## interstitial hydrogen near the interface between amorphous ZrO2 and the underlying amorphous Al2O3, site in a-Al2O3 at 1.4 Å from interface no. 2, bound to 1 O in the +1 state and to 1 Zr in the -1 state
TASK results
remark: one site in one model; includes a wider rearrangement of the stack; its depth differs with its charge; the same calculation in HSE06 missed its lab check
transition level above valence band of amorphous ZrO2 (+1/-1): 3.42 eV